Computed values

Calculations on an unsupported (111) nanosheet comprising 6 cationic layers of orthorhombic Pca21-HfO2 (polar axis c, 1 OH⁻ on the positive face and 1 H⁺ on the negative face, with 2 Al for Hf and 1 O vacancy per 45 Å² cell, dopants in the outermost cation layer at the positive face) with one-shot HSE06 on r2SCAN+rVV10 orbitals and geometries (remark: the same calculation in r2SCAN+rVV10 missed its lab check; includes a lasting rearrangement of the host; the doped film is only metastable with the dopants in the middle) yield an Al segregation energy with respect to the middle of the slab (negative values favor segregation) of -1.005 eV per Al. Calculations on an antipolar o-ZrO2 (001) film (Pbca, freestanding, 6 cation layers thick) (orientation indexed to a 10.1 × 5.3 × 5.1 Å cell, clean slab, 1 substitutional Al at Zr sites with 1 interstitial H in each 53 Å² lateral cell, dopants in cation layer 1 from the surface) with PBEsol on r2SCAN+rVV10 geometries (remark: the same calculation in r2SCAN+rVV10 missed its lab check; includes a lasting rearrangement of the host with the dopants in the middle; includes a rearrangement of a face with the dopants in the middle) yield an Al segregation energy with respect to the middle of the slab (negative values favor segregation) of -1.536 eV per Al.